Within HSE06-D3(BJ)//r²SCAN+rVV10, the etch step (*O)SiF3 + HCl(g) → *OH + SiClF3(g) (HCl breaking the last Si-O back bond; once the site has reacted with 2 HF) on α-quartz SiO2(10-10) with 7.6 vicinal silanols per nm² (1.31 nm² cell) (remark: r2SCAN+rVV10 missed its lab check on barriers; a higher saddle may lie on the way) is found to have a forward barrier from the adsorbed state of 1.40 eV, a saddle-point energy relative to the separated-reactant asymptote of 1.01 eV and a reverse activation energy relative to the adsorbed products of 1.01 eV.